{"compound": "monoclinic BiIn2O4Sb", "space_group": "P2/m", "method": "SevenNet-0 (machine-learned potential)", "E_mix (ref. InBiO2 and InSbO2, both R-3m) [meV per atom]": 1.436}
{"compound": "rhombohedral Bi3In4O8Sb", "space_group": "R-3m", "method": "LDA", "remark": "doubtful: it includes the strain energy of another functional's geometry", "E_mix (ref. InBiO2 and InSbO2, both R-3m) [meV per atom]": -1.574}